Computed values

According to vdW-DF2, La4SeS3O4 (space group Cm, No. 8) has a computed band gap of 1.27 eV.
According to rev-vdW-DF2, W2RuPt (space group I4/mmm, No. 139) has a computed band gap of 0.00 eV.
According to DFT-r2SCAN, Mg2SeI2 (space group P-3m1) has a computed band gap of 3.09 eV.
At the DFT-HSE06 level, Zn4SiGe3O12 (space group P-1, No. 2) shows a computed band gap of 4.21 eV.
At the HISS level, Sc2O2ClBr (space group Pmm2, No. 25) shows a computed band gap of 5.57 eV.
At the SCAN+rVV10 level, CrMo3Fe2 (space group Amm2, No. 38) (remark: doubtful) shows a computed band gap of 0.00 eV.
At the DFT-HSE06 level, the (11-20) surface of SrAl2H2 (space group P-3m1) (13.5 Å film) shows a computed band gap of 0.00 eV.
According to r2SCAN+D3(BJ), TaMo3S4Se4 (space group Pm, No. 6) has a computed band gap of 0.00 eV.
At the DFT (LDA) level, Ta3Nb2Ge (space group Cmmm, No. 65) shows a computed band gap of 0.00 eV.
At the DFT-HSE06 level, the Ca4Sb2N (100) surface (space group I4/mmm, No. 139) (4.7 Å film) shows a computed band gap of 0.00 eV.
At the DFT (LDA) level, BiSbS4 (space group Cm) shows a computed band gap of 0.95 eV.
At the DFT-HSE06 level, the (11-20) surface of MgCd2Zn2Se5 (space group R3m) (6.2 Å film) shows a computed band gap of 2.70 eV.
At the DFT (LDA) level, the HfWO4 (100) surface (space group P4/nmm, No. 129) (5.3 Å film) shows a computed band gap of 0.00 eV.
At the HSE03 level, the (11-20) facet of silver indium selenide (AgInSe2) (space group R3m, No. 160) (4.3 Å film) shows a computed band gap of 2.52 eV. Experiment gives bulk AgInSe2 (chalcopyrite, I-42d) a band gap of 1.24 eV (direct).
At the GW (G0W0 from r2SCAN) level, Pd3V2S8 (space group P-3m1, No. 164) shows a computed band gap of 2.13 eV.
At the HSEsol+SOC level, the K4ThO4 (010) surface (space group C2/m, No. 12) (3.7 Å film) shows a computed band gap of 2.17 eV.
According to DFT (LDA), the VPd2Au2 (110) surface (space group I4/mmm, No. 139) (7.8 Å film) has a computed band gap of 0.00 eV.
At the N12-SX level, the LaTlSSe (11-20) surface (space group R3m, No. 160) (6.4 Å film) shows a computed band gap of 2.08 eV.
According to DFT-HSE06, a (101) film of Mg2Pt4Pd2B (about 9 Å thick ({111} on the underlying cubic axes)) has a computed band gap of 0.00 eV.
At the DFT-HSE06 level, the Ta4Al2CN (11-20) surface (space group P-3m1, No. 164) (6.0 Å film) shows a computed band gap of 0.00 eV.
According to DFT-HSE06, a (010)-oriented film of BaRh2In5 (about 8 Å thick (on the ordered crystal's own axes), with Zn for the outermost In) has a computed band gap of 0.00 eV.
According to DFT-HSE06, a (100)-oriented film of Ir8Rh (about 8 Å thick ({110} on the underlying cubic axes), with Au for the outermost Ir) has a computed band gap of 0.00 eV.
According to WC, the CoPtCu (110) surface (space group P4mm, No. 99) (7.6 Å film) has a computed band gap of 0.00 eV.
At the HISS level, the Ag5Sn (010) surface (space group C2/m, No. 12) (8.8 Å film) shows a computed band gap of 0.00 eV.